DD-RSH-CAM run on 4H-SiC (space group P63mc), -1.2% biaxial strain in the (0001) plane finished: calculated band gap E_g = 3.3 eV [expt.: unstrained SiC (4H, P63mc): band gap = 3.26 eV (300 K)]
hybrid DFT (HSE06) run on SnGeBi2Te5 (space group R3m, rhombohedral) finished: calculated band gap E_g = 0.4 eV